DFT-HSE06 run on aluminum vacancy with 2 incorporated hydrogen atoms near the interface of amorphous Al₂O₃ on amorphous InGaZnO₄, d_int = 1.8 Å (in a-Al₂O₃, from interface #1) (remark: one site in one model; includes a wider rearrangement of the stack; not checked against measurements) finished: E_bind(2 H) referenced to free atoms, positive for binding, at E_F = midgap of a-InGaZnO₄ = 10.28 eV, energy released on binding 2 free H atoms, for E_F = E_CBM of amorphous InGaZnO₄ = 7.66 eV
DFT-HSE06 run on H_i near a-Al₂O₃ on β-Ga₂O₃(-201), 4.3 Å into the β-Ga2O3 from interface 1, bonded to 1 O at charge +1, bonded to 2 Ga at charge -1 (remark: one site in one model) finished: net spin polarization N↑ − N↓ in charge state +1 = 0.00 Bohr magnetons, shortest bond length of the H atom, to O, charge state +1 = 0.967 Å, atomic charge of H in the intrinsic atomic orbital basis, charge state +1 = 0.38 e
r²SCAN-D4/SMD//B3LYP-D4 run on scission of the germanium–oxygen bond in Ge(OH)₃-OSiH₃ (a molecular model for the oxide of SiGe) by HF in water, 1 additional explicit water molecule(s), etchant 1 mol/L, associative pathway (remark: this method missed its lab check; the change with temperature is unreliable) finished: log10 of the pseudo-first-order Eyring rate constant per bond in s⁻¹ at 80 °C and 1 mol/L etchant = 6.3
harmonic transition-state theory on r²SCAN+rVV10//rev-vdW-DF2 run on H elimination from adsorbed cyclo[C(CH₂CH₃)CH₂CH₂CH₂CH₂] to adsorbed cyclo[C(CH₂CH₃)CH₂CH₂CH₂CH] plus adsorbed H on the Al-terminated Ni₂Al₃(10-11) surface (remark: the same calculation in rev-vdW-DF2 missed its lab check on barriers) finished: log10 of the forward rate constant in s⁻¹ at 200 °C = 2.1, log10 of the forward rate constant in s⁻¹ at 300 °C = 4.1, log10 of the forward rate constant in s⁻¹ at 400 °C = 5.5, common logarithm of the rate constant of the back reaction in s⁻¹ per site, at 300 °C and unit coverages = 0.0
optB88-vdW//rev-vdW-DF2 run on the reaction Mo(NH)I* → MoI* + NH* on Mo/N-terminated β-Mo2N(001) (remark: this method puts whole depositions too far uphill; the program warned about an electronic state) finished: energy change of the surface reaction, each species adsorbed on its own = 0.49 eV
r²SCAN+rVV10 on r²SCAN geometries run on hydroxylated MgO(111), with 13.1 bridging OH per nm², recoil ejection of Mg from the surface, Mg atom 2.02 Å below the topmost atom, with 6 Mg-O bonds to the surface, recoil along the outward surface normal, 0.91 nm² cell, 0 K (remark: not checked against measurements) finished: frozen-geometry removal energy E_rem of neutral Mg = 12.32 eV
HISS run on N dangling bond backed by three Ga, with the N replaced by Se, near the Si₃N₄/polar GaN interfaces, interface 2 (Si₃N₄ on N-polar GaN(000-1)), 1.0 Å into the GaN (remark: one site in one model; not checked against measurements) finished: passivation reaction energy (negative if exothermic) exchanging atoms with trigonal Se and N2 molecules (Fermi level at mid-gap of GaN) = -0.57 eV
DFT-HSE06 run on O vacancy with added H and OH near the interface of SiO2 on Si(001) (model 3), d_int = 0.4 Å (in a-SiO₂, from interface #1) (remark: one site in one model; shallow levels aren't counted; a lower structure may be missing; its depth differs with its charge) finished: q for all E_F within the Si band gap = 0.00 e
HSE06 (relaxed in HSE06) run on interstitial oxygen in amorphous indium gallium oxide (In:Ga = 1:2), site where the 0 charge state forms a peroxide anion, each O coordinated to two Ga, at 1.91 and 1.94 Å for one O and 1.99 and 2.03 Å for the other (remark: a learned potential made the glass; not checked against measurements, and a related check on crystals missed; one site in one model; includes a lasting rearrangement of the glass) finished: trap depth E_c − E_t (0/1-) = 0.75 eV
r²SCAN+rVV10 run on hydroxylated Al₂O₃(0001) of the α phase, with 15.3 bridging OH groups per nm², reaction O-H* + Al(iBu)3 → O-Al(iBu)2* + isobutane (first ligand exchange), periodic cell with a 1.37 nm² cross section (remark: not checked against measurements) finished: reactant adsorption energy (negative if bound) = -1.85 eV, energy of reaction ΔE_r (reactants and products both separated) = -2.87 eV, overall reaction energy at the most favourable site found (isolated reactants → isolated products) = -3.03 eV, reaction energy from isolated reactants to adsorbed products (before desorption) = -3.34 eV, desorption energy of the gaseous byproduct = 0.47 eV
HSE06 on r²SCAN+rVV10 geometries run on polar orthorhombic (Pca21) ZrO2 with K on 6.25% of the cation sites and compensating vacancies on 4.69% of the O sites, stress-free, one quasi-random Zr30K2O61 cell (remark: not checked against measurements; a more distorted form of the stress-free polar phase is lower) finished: calculated E_g (counting any defect levels) = 5.05 eV
r²SCAN on HSE06 geometries run on bixbyite In2O3 (Ia-3), Hf on In's site next to a vacancy of In, charge -1, spin 1/2, on the In site with 6 O at a mean 2.18 Å and the In site with 6 O at a mean 2.19 Å, about C1 symmetry, nucleus: O with 3 In at 2.16 to 2.30 Å, with the most spin (remark: this charge is never the stable one) finished: ¹⁷O NQCC = -12.3 MHz, spin density integrated over the atom's Voronoi cell = 0.788 electrons
r²SCAN+rVV10 with HSE06 band edges run on orthorhombic germanium monoselenide, Ag-for-Ge substitution (Ag_{Ge}), μ_Ag = 0 eV and μ_Ge = 0 eV, referenced to the elements (remark: not checked against measurements) finished: E_f(q = -1, E_F = E_VBM) = 1.02 eV, E_f(q = -2, E_F = E_VBM) = 2.51 eV
PBEsol on HSE06 geometries run on B4 zinc(II) oxide, Mg-Li pair (Mg_{Zn}–Li_{Zn}), charge 0, spin 1/2, about Cs symmetry, nucleus: Zn with 4 O at 1.94 to 2.01 Å, 2.01 Å from the atom with the most spin, mean of 2 alike (remark: another electronic state than HSE06's; the isotropic part lacks core polarization) finished: ⁶⁷Zn isotropic hyperfine interaction A_iso = -9.99 MHz, axial component (A∥ − A_iso)/2 of the ⁶⁷Zn hyperfine tensor = -1.77 MHz
RPBE run on Nb_4 cluster adsorbed on bare tetragonal W₂N(001) adopting the β-Mo₂N structure, minimum-energy configuration found, non-reacted with the surface (remark: the same calculation in r2SCAN+rVV10 missed its lab check; rests on an intact structure that is metastable against reacting with the surface; the surface is metastable, as it has a lower form) finished: energy per atom to break the cluster up completely into isolated adatoms on the surface = 0.72 eV, energy required to detach a single atom from the cluster onto the bare surface as an isolated adatom = 1.59 eV, formation energy per metal atom (reference: bulk metal) = 0.63 eV, average energy per atom needed to remove all atoms of the cluster from the surface to vacuum as free atoms = 5.76 eV, splitting energy into 2-atom + 2-atom adsorbed clusters = 1.84 eV
optB88-vdW//rev-vdW-DF2 run on the reaction MoCl5* + SiI3* → MoCl4* + SiClI3* on Si-terminated Mo5Si3(110) (remark: this method puts whole depositions too far uphill; a bond is so stretched that an adsorbate may be little more than its pieces) finished: energy change of the surface reaction, each species adsorbed on its own = -0.84 eV
transition-state theory on HSE06-D3(BJ)//r²SCAN+rVV10 with a CCSD(T) cluster correction run on Si(100)-(2×1), with one OH and one H on each dimer, and every OH on the same side of the row, reaction O-H* + O-SiH3* → (O)2SiH2* + H2 (later ligand exchange; following O-H* + SiH3(NiPr2) → O-SiH3* + HNiPr2; the grafted Si is bonded to one O of the surface), 1.18 nm² cell (remark: r2SCAN+rVV10 missed its lab check on barriers; may be largely strain) finished: log10 of the barrier-crossing rate constant (k in s⁻¹) at 100 °C = -12.2, log10 of the barrier-crossing rate constant (k in s⁻¹) at 200 °C = -7.3, log10 of the barrier-crossing rate constant (k in s⁻¹) at 300 °C = -4.1, log10 of the barrier-crossing rate constant (k in s⁻¹) at 400 °C = -1.8
r²SCAN+rVV10 run on NH₂/NH-terminated amorphous Si₃N₄ (4.3 NH₂/nm², 4.3 NH/nm²), band of the antisymmetric C-H stretch of CH3 bonded to Si (6 modes per cell) at the reacting site after the step N-H* + SiMe3(NMe2) → N-SiMe3* + HNMe2, lateral cell size 1.2 nm² (remark: such values missed their lab check in r2SCAN+rVV10; one small patch, and a learned potential made the glass; the product may have lower forms) finished: mean harmonic wavenumber weighted by IR intensity = 3086 cm-1, anharmonic vibrational frequency in the Morse approximation = 2958 cm-1, vibrational wavenumber in the harmonic approximation with hydrogen exchanged for deuterium = 2282 cm-1
LAK + Landauer transport run on Ag at the Σ5 (001) twist grain boundary in fcc Ir, substituting for Ir, 1.35 solute atoms per nm² (remark: the same calculation in r2SCAN missed its lab check on pure metals' clean boundaries; may not be converged) finished: excess specific resistance relative to the clean boundary = 0.084 fΩ m², ASR (area-specific resistance) = 0.707 fΩ m², ⟨R⟩, average electron reflection probability = 58.5 %, areal Landauer conductance = 0.8271 ×10¹⁵ S/m²
DFT-HSE06 run on baddeleyite (zirconium dioxide), N-La pair (N_{O}–La_{Zr}), charge -1, spin 1/2, on the O site with 4 Zr at a mean 2.21 Å, about C1 symmetry, nucleus: La with 6 O at 2.24 to 2.46 Å and 1 N at 2.44 Å, part of the defect, 2.44 Å from the atom with the most spin (remark: this charge is never the stable one; the isotropic part lacks core polarization) finished: ¹³⁹La isotropic hyperfine coupling constant = 163 MHz, ¹³⁹La dipolar hyperfine term A_dip (A∥ = A_iso + 2A_dip) = 69.0 MHz
DFT-r2SCAN run on O interstitial near where Al₂SiO₅ meets the (0001) face of GaN, at 4.6 Å from interface 2 into amorphous Al₂SiO₅ (GaN (000-1), N face, against Al₂SiO₅), q = 0: bonded to 2 Al + 1 O, q = -2: bonded to 2 Al (remark: one site in one model; a metastable level in HSE06; includes a wider rearrangement of the stack; the defect moves or rebonds away from this site; its depth differs with its charge; the same calculation in HSE06 missed its lab check) finished: (-1/-2) charge transition level above the VBM of GaN = 0.43 eV
r²SCAN on r²SCAN+rVV10 geometries run on pristine Cu(100), surface Cu atom (bonded to 8 Cu, and to S of the adsorbate; 0.1 Å above the adsorbate-free surface's top heavy atom) beside intact adsorbed H2S, coverage 0.99 × 10¹⁴ cm⁻² finished: ground-state Bader charge of Cu = 0.10 e, atoms-in-molecules (AIM) charge on Cu with the core vacancy present and its charge counted = 0.59 e
TASK on r²SCAN geometries run on MgZnO₂ (Pmc2₁) with Al replacing 3.12% of the Zn atoms, a dopant density of 6.6×10²⁰ cm⁻³, long-range-ordered alloy, regularly spaced neutral dopants, constrained to the pristine r2SCAN cell, no SO coupling (remark: not checked against measurements) finished: number of free electrons per dopant atom = 1
HSE06 ΔSCF on r²SCAN+rVV10 geometries run on hydroxylated α-cristobalite SiO₂(101) (single silanols, 4.9 OH/nm²), N atom (in C4H13N2OV; bonded to 2 C and V; one of 2 alike) of the adsorbed product of the step O-V(NMe2)3* + H2O → O-V(NMe2)2(OH)* + HNMe2 (earlier: V(NMe2)4 binds at O-H and loses NMe2 as HNMe2), coverage 0.61 × 10¹⁴ cm⁻² (remark: not checked against measurements; the product may have lower forms) finished: N 1s core-level shift with respect to N bound to 3 H atoms in gaseous NH₃ = -1.40 eV
DFT-r2SCAN run on amorphous Ga-Zn oxide (Ga:Zn = 5:1), O atom (bonded to 3 Ga; 3.23 Å from the defect) at interstitial H (charge -1; as H on metal; nearest metals Ga at 1.7 Å, Ga at 1.8 Å, Ga at 2.8 Å, Ga at 3.0 Å and Ga at 3.6 Å) (remark: such values missed their lab check; a learned potential made the glass; usually not the lowest form at this charge; includes a lasting rearrangement of the glass) finished: NQCC C_Q for ¹⁷O = 4.84 MHz, EFG tensor asymmetry = 0.47
HSE06 on r²SCAN geometries run on GaN(0001), with three Cl for every four top Ga atoms, recoil ejection of Ga from the surface, kick along the outward normal to the Ga atom, which has 3 Ga-N and 2 Ga-Cl bonds to the surface and lies 2.12 Å below the highest atom, 1.05 nm² cell at 0 K (remark: not checked against measurements) finished: frozen-geometry removal energy E_rem of neutral Ga = 10.26 eV
r²SCAN molecular dynamics run on NH₂/NH₃ (3:1) on AlN(0001), one ligand per top Al atom, recoil ejection of Al(NH3) from the surface, outward momentum normal to the surface imparted to the entire Al(NH₃) moiety, attached via 3 Al–N bonds with its Al lying 2.54 Å beneath the topmost atom, 1.00 nm² simulation cell, 0 K (remark: not checked against measurements; a weaker kick already tears the group apart; the threshold for a recoil of one of its atoms alone could be quite different) finished: threshold recoil energy (at which the Al leaves as Al) = 23.1 eV
PBEsol ΔSCF on r²SCAN+rVV10 geometries run on bare cubic TaN(100), distorted, surface Ta atom (bonded to 5 N, and to F of the adsorbate; 0.5 Å below the adsorbate-free surface's top heavy atom) beside reacted CF (split into C (on N and Ta) and F (on Ta)), coverage 0.65 per nm² (remark: its lab check passed, but had no case like this; the thin slab distorts; the surface is metastable, as it has a lower form; the slab is probably too thin, so it may be 0.4 eV off; its calibration, in a metal, may not carry over; other products may be lower) finished: binding energy of the Ta 4f7/2 photoemission line (zero at the Fermi level, calibrated using one measured line) = 24.15 eV
PBEsol on r²SCAN geometries run on Mo₂C (dimolybdenum carbide) (Pbcn), silicon impurity atoms dissolved, rich limits from the elemental reference phases or the onset of spontaneous vacancy formation, neglecting secondary compound phases (remark: the same calculation in r2SCAN missed its lab check) finished: equilibrium E_a for Mo-vacancy-assisted diffusion from the ground-state site, Mo-rich = 5.27 eV, equilibrium activation energy Q for diffusion via Mo vacancies in the C-rich limit, measured from its lowest-energy site = 4.97 eV
DFT (LDA) run on polar orthorhombic (Pca21) ZrO2 with Zn on 6.25% of the cation sites and Mo on 6.25% of the cation sites, stress-free, one quasi-random Zr28Zn2Mo2O64 cell, single domain, axis 1 the long one and 3 along the polarization as counted from fluorite (remark: not checked against measurements) finished: stiffness coefficient C11 = 356 GPa, stiffness coefficient C22 = 364 GPa, stiffness coefficient C33 = 355 GPa, stiffness coefficient C23 = 127 GPa, stiffness coefficient C13 = 114 GPa, stiffness coefficient C12 = 146 GPa
HSE06 ΔSCF on r²SCAN+rVV10 geometries run on bare, unpassivated (001) surface of the monoclinic polymorph of HfO₂, F atom (bonded to 2 Hf of the surface) of reacted BF3 (split into BF2 (on Hf and O) and F (on Hf)), coverage 0.95 × 10¹⁴ cm⁻² (remark: not checked against measurements; the surface is metastable, as it has a lower form; other products may be lower) finished: F 1s binding energy minus that of F bonded to B in gaseous BF₃ = -4.37 eV
r²SCAN+rVV10 run on Mg1 Se2 Zn1 (P-4m2), Ir-for-Mg substitution (Ir_{Mg}), alloy with an ordered atomic arrangement finished: Ir–Se nearest-neighbour bond length for charge +2 = 2.41 Å, Ir off-site displacement, q = +2 = 0.01 Å, Ir–Se nearest-neighbour bond length for charge +1 = 2.45 Å, Ir off-site displacement, q = +1 = 0.02 Å, Ir–Se nearest-neighbour bond length for charge 0 = 2.49 Å, Ir off-site displacement, q = 0 = 0.01 Å